First-principles data

vdW-DF gives mercury substituting for indium (Hg_{In}) (3-fold site) in rhombohedral In₂CS (space group #160) (7.14% Hg) (remark: doubtful) a net spin moment of the cell of 0.000 μB and a largest spin moment on one atom of 0.000 μB.
GGA-PBEsol predicts that a neutral vacant aluminum site (Va_{Al}) (4-fold site) in monoclinic Al₄SiO₈ (space group #12) (26-atom cell) has a net spin moment of the cell of 3 μB and a largest spin moment on one atom of 0.547 μB.
BLYP gives Bi substituting for Ti in SrTiO3 (space group R3m) (1 in 7) a net spin moment of the cell of 1 μB and a largest spin moment on one atom of 0.189 μB.
PBE+D3(BJ) gives bismuth substituting for molybdenum (Bi_{Mo}) (next to 6 Se) in trigonal ordered MoSe₁.₅Te₀.₅ (space group #156) (1 in 8) (remark: doubtful: the moment doesn't fit the electron count, so bands are partly filled on this k-mesh) a net spin moment of the cell of 0.631 μB and a largest spin moment on one atom of 0.158 μB.
PBE+D3(BJ) predicts that a neutral vacant nitrogen site (Va_{N}) in FeOCl-type HfNCl (24-atom cell) (remark: doubtful) has a net spin moment of the cell of 0.427 μB and a largest spin moment on one atom of 0.062 μB.
GGA-PBE gives nitrogen substituting for oxygen (N_{O}) (next to 4 Zn) in trigonal ordered Mg₀.₂₅Cd₀.₂₅Zn₀.₅O (space group #156) (1 in 16) a net spin moment of the cell of 0.935 μB and a largest spin moment on one atom of 0.329 μB.
PBEsol+D3(BJ) predicts that mercury substituting for gallium (Hg_{Ga}) in rhombohedral ordered Al₁.₅Ga₀.₅O₃ (space group #146) (1 in 4) has a net spin moment of the cell of 1 μB and a largest spin moment on one atom of 0.164 μB.
GGA-PBE gives a neutral vacant nitrogen site (Va_{N}) (next to 4 Al) in trigonal GaAlNP (space group #156) (under -1% of biaxial strain in the (0001) plane (on the ordered crystal's own axes), 32-atom cell) (remark: doubtful) a net spin moment of the cell of 0.313 μB and a largest spin moment on one atom of 0.054 μB.
DFT-LDA predicts that a neutral vacant germanium site (Va_{Ge}) in cubic ordered Si₀.₈₇₅Ge₀.₁₂₅ (space group #215) (32-atom cell) has a net spin moment of the cell of 0.003 μB and a largest spin moment on one atom of 0.000 μB.
GGA-PBEsol gives silicon substituting for aluminum (Si_{Al}) (site 1 of 5) in rhombohedral ordered AlAs₀.₈Sb₀.₂ (space group #160) (1 in 20) (remark: doubtful: the moment doesn't fit the electron count, so bands are partly filled on this k-mesh) a net spin moment of the cell of 0.541 μB and a largest spin moment on one atom of 0.054 μB.
GGA-PBE gives sulfur substituting for fluorine (S_{F}) in rhombohedral CrF₃ (space group #167) (1 in 24) a net spin moment of the cell of 23 μB and a largest spin moment on one atom of 2.827 μB.
GGA-PBEsol predicts that nitrogen substituting for oxygen (N_{O}) (site 3 of 6) in trigonal MgZn₅O₆ (space group #156) (5.56% N) has a net spin moment of the cell of 0.997 μB and a largest spin moment on one atom of 0.412 μB.
r²SCAN+rVV10 gives a neutral vacant bismuth site (Va_{Bi}) in orthorhombic BiSbO₄ (space group #65) (24-atom cell) (remark: doubtful: the moment doesn't fit the electron count, so bands are partly filled on this k-mesh) a net spin moment of the cell of 0.570 μB and a largest spin moment on one atom of 0.064 μB.
LAK predicts that a neutral vacant zirconium site (Va_{Zr}) in tetragonal ordered Zr₀.₅Ti₀.₅O₂ (space group #119) (30-atom cell) has a net spin moment of the cell of 4 μB and a largest spin moment on one atom of 1.083 μB.
GGA-PBE predicts that germanium substituting for aluminum (Ge_{Al}) (site 2 of 2) in rhombohedral Li₃AlH₆ (space group #148) (1 in 4) has a net spin moment of the cell of 0.980 μB and a largest spin moment on one atom of 0.074 μB.
LDA+U predicts that manganese substituting for lithium (Mn_{Li}) in tetragonal LiInO₂ (space group #129) (under +1.5% of biaxial strain in the (001) plane (on the ordered crystal's own axes), 12.5% Mn) (remark: doubtful: the moment doesn't fit the electron count, so bands are partly filled on this k-mesh) has a net spin moment of the cell of 4.889 μB and a largest spin moment on one atom of 4.303 μB.
GGA-PBE predicts that boron substituting for carbon (B_{C}) in tetragonal SiC (space group #119) (under +0.5% of biaxial strain in the (001) plane, 6.25% B) (remark: doubtful) has a net spin moment of the cell of 0.327 μB and a largest spin moment on one atom of 0.019 μB.
r²SCAN predicts that a neutral Zn vacancy in CdZnO2 (space group Pmm2) (under +1% of biaxial strain in the (100) plane (on the ordered crystal's own axes), 32-atom cell) has a net spin moment of the cell of 1.938 μB and a largest spin moment on one atom of 0.240 μB.
HSE06@PBE gives a neutral native zinc interstitial (Znᵢ) in trigonal ZnSnAs₂ (space group #156) (36-atom cell) a net spin moment of the cell of 1.944 μB and a largest spin moment on one atom of 0.073 μB.
r²SCAN gives a neutral vacant boron site (Va_{B}) (site 2 of 2) in hexagonal BN (space group #187) (36-atom cell) a net spin moment of the cell of 2.999 μB and a largest spin moment on one atom of 0.598 μB.
PBE+D3(BJ) gives boron substituting for germanium (B_{Ge}) in chalcopyrite CaGeN₂ (1 in 8) (remark: doubtful) a net spin moment of the cell of 0.013 μB and a largest spin moment on one atom of 0.002 μB.
rSCAN predicts that iodine substituting for selenium (I_{Se}) (site 5 of 7) in monoclinic ordered AlSe₀.₈₇₅S₀.₁₂₅ (space group #6) (1 in 14) has a net spin moment of the cell of 1 μB and a largest spin moment on one atom of 0.058 μB.
GGA-PBE gives a neutral vacant oxygen site (Va_{O}) in cubic WO₃ (32-atom cell) (remark: doubtful: the moment doesn't fit the electron count, so bands are partly filled on this k-mesh) a net spin moment of the cell of 0.667 μB and a largest spin moment on one atom of 0.063 μB.
GGA-PBE gives a neutral vacant magnesium site (Va_{Mg}) in orthorhombic ordered Mg₀.₅Zn₀.₅F₂ (space group #65) (under -2% of biaxial strain in the (001) plane ({001} on the underlying tetragonal axes), 24-atom cell) (remark: doubtful) a net spin moment of the cell of 2 μB.